| crystal | symmetry | system | theory | remark | result |
|---|---|---|---|---|---|
| Nb3TiSi2Sn2 | P-3m1 | P-3m1 order with 5% unlike pairs | OFR2 | doubtful: it includes the strain energy of another functional's geometry | E_form -0.3 eV atom⁻¹ |
| Al2CuCo3 | No. 156 | under an applied pressure of 6 GPa | GGA-PBEsol | - | electronic density of states near the Fermi level (within about 0.2 eV) 0.961 states/eV per atom; spin polarization near EF -44.95 %; maximum site-projected spin moment 1.287 μB |
| MnTe2 | Pnnm | - | r²SCAN | - | magnetic moment 0.0 Bohr magnetons per atom |
| Ni2Pd2TiZr2As4 | No. 6 | - | HSE12s | - | calculated bandgap energy 0.0 eV |
| ordered In0.5Al0.5As | No. 156 | -1% isotropic strain within the (11-20) plane | GGA-PBEsol | without LO-TO splitting | highest-frequency Γ mode without LO–TO splitting 348 1/cm |
| α-aluminium | - | - | r2SCAN+D4 | - | electronic density of states near the Fermi level (within about 0.2 eV) 0.346 states/eV per atom; average electron speed at the Fermi level 15.38 10⁵ m/s |
| ordered RuIn0.2Al0.8 | No. 123 | constrained to the Fe5InAl4 lattice | GGA-PBEsol | - | average nearest-neighbour interatomic distance 2.520 angstrom; mean radius of the first coordination shell around the ruthenium site 2.607 angstrom |
| SnZrS2Se2 | No. 164 | - | DFT-LDA | - | directionally averaged hole effective mass (harmonic mean) 0.300 m₀ |
| NiCu | Pm-3m | - | r²SCAN | - | magnetic moment 0.1 Bohr magnetons per atom |
| C8H12N4 | No. 2 | under an applied pressure of 2 GPa | r2SCAN+D3(BJ) | - | wavenumber of the lowest-lying optical phonon at the Brillouin zone centre (negative if imaginary) 93.39 1/cm |
| Cd2Hg2S3Se | No. 123 | - | MACE-MPA-0 (machine-learned potential) | without LO-TO splitting | highest-frequency Γ mode without LO–TO splitting 210 1/cm |
| AgBa4P | No. 10 | - | GGA-PBEsol | - | E_form -0.4 eV atom⁻¹ |
| Tl5Ir2 | No. 15 | - | OFR2 | - | electronic density of states near the Fermi level (within about 0.4 eV) 0.516 states/eV per atom |
| 1T-HfTe2 | P-3m1 | - | DFT-LDA | - | volume 27 Å3/atom |
| CO | Pnma | at 0.5 GPa | r2SCAN+D3(BJ) | - | volume 18 Å3/atom |
| AlAuPt2 | No. 123 | - | GGA-PBEsol | - | wavenumber of the lowest-lying optical phonon at the Brillouin zone centre (negative if imaginary) 68.95 1/cm |